First-principles data

When monoclinic Pb2GeSiO8 (space group C2/m, No. 12) is calculated with LDA, the mean distance from the Pb site to its 6 nearest neighbours is 2.131 Å.